First-principles data

Calculations on platinum dissolved at low concentration in La2Rh3Au4 (space group Fmmm) with r²SCAN (remark: it replaces Rh; with a chemical potential of -0.08 eV for the replaced atom) yield a solution energy relative to the elemental solute of -0.81 eV.
With HSE06, we obtain for Cl on O's site next to Ge on Zr's site in monoclinic ZrO2 (space group P21/c) (remark: Cl_O–Ge_Zr(+5) may not be converged; the host may rearrange around Cl_O–Ge_Zr(+5); the host may rearrange around Cl_O(+3)) a binding energy of the complex (Fermi level at the host's own trapped hole's level, positive = bound) of 1.05 eV.
Calculations on C14H13N5O5 (space group P-1) with r2SCAN+rVV10 with HSE06 band edges yield an n-type pinning energy below the conduction band minimum of 0.90 eV.
Calculations on a H interstitial (H_{i}) in α-YSF (growth conditions giving the lowest defect formation energy) with r2SCAN with HSE06 band edges yield a formation energy with the Fermi level at midgap of 1.32 eV.
With r2SCAN with HSE06 band edges, we obtain for a Ga monovacancy (V_{Ga}) in ordered Ga0.5Al0.5N (space group P3m1) a luminescence band width at room temperature for capture of an electron by the defect with charge 0 of 0.46 eV.
With HSE06, we obtain for a tungsten divacancy (V_{W}–V_{W}) in 2H-WSe2 (remark: shallow levels aren't counted) a highest charge state in which the defect is stable of 0 e.
With r²SCAN, we obtain for a (111)-oriented CrN surface (space group Cmcm) (outermost layer a half layer of Cr, subsurface N) an ESS − EV (filled surface states) of 0.42 eV, a lowest empty surface level below the bottom of the conduction band of 0.49 eV and a mean in-plane tensile surface stress of 0.5 N/m.
With HSE06, we obtain for the (010) surface of NaAg3O2 (space group Ibam) (ending in half a plane of Ag over O, from the bulk band edges) a VBM depth below vacuum of 5.71 eV.
Calculations on cobalt dissolved at low concentration in YCu6O8 (space group Fm-3m) with r²SCAN (remark: it replaces Cu; with a chemical potential of -0.44 eV for the replaced atom) yield a solution energy relative to the elemental solute of -1.22 eV.
Calculations on the (0001) surface of ZrS2 (space group P63mc) (ending in S over Zr, from the bulk band edges) with HSE06 yield an E_vac − E_CBM of 5.07 eV.
Calculations on Li on Ga's site next to Li on Ga's site in wurtzite GaN (space group P63mc) with r²SCAN (remark: the host may rearrange around Li_Ga–Li_Ga(-1)) yield a metastable (-1/-2) defect level above the top of the valence band of 0.83 eV.
With r²SCAN, we obtain for the (11-1) surface of Ba2V2O7 (space group C2/m) (ending in 2 O over V) a computed surface band gap of 3.39 eV.